DFT results

DFT (r2SCAN) run on Li2SiS3 in Cmc21 finished: shear modulus = 19 GPa, Young's modulus = 49 GPa
DFT (r2SCAN) run on SnPtY in Pnma finished: shear modulus = 47 GPa, Young's modulus = 124 GPa
DFT (r2SCAN) run on Rb3BS3 in P21/c finished: shear modulus = 8 GPa, Young's modulus = 21 GPa
DFT (r2SCAN) run on Mg5As3O12F in P63/m finished: shear modulus = 49 GPa, Young's modulus = 123 GPa
DFT (r2SCAN) run on SnAlO3 in P-31m finished: shear modulus = 50 GPa, Young's modulus = 131 GPa
r2SCAN+rVV10 run on zinc-blende beryllium sulphide in F-43m finished: shear modulus = 70 GPa, Young's modulus = 170 GPa
DFT (r2SCAN) run on Al2Nb5C3 in R-3m finished: shear modulus = 134 GPa, Young's modulus = 330 GPa
r2SCAN+U run on Ca2V3O8 in C2/m finished: shear modulus = 58 GPa, Young's modulus = 151 GPa
r2SCAN+rVV10 run on Rh5Ca4P5 in Cmcm finished: shear modulus = 53 GPa, Young's modulus = 140 GPa
r2SCAN+rVV10 run on Sc2BaO2 in I4/mmm finished: shear modulus = 24 GPa, Young's modulus = 60 GPa
r2SCAN+U run on W2ZnCuO8 in P1 finished: shear modulus = 54 GPa, Young's modulus = 141 GPa
r2SCAN+rVV10 run on Sn2ZnLa3 in Cmcm finished: shear modulus = 33 GPa, Young's modulus = 82 GPa
DFT (r2SCAN) run on TaCoGe in Pnma finished: shear modulus = 116 GPa, Young's modulus = 299 GPa
r2SCAN+rVV10 run on In4RhPr in Cmcm finished: shear modulus = 34 GPa, Young's modulus = 89 GPa
DFT (r2SCAN) run on Ti6AlGe in P-6m2 finished: shear modulus = 38 GPa, Young's modulus = 103 GPa
r2SCAN+rVV10 run on InZn2Ca6 in P-62m finished: shear modulus = 15 GPa, Young's modulus = 37 GPa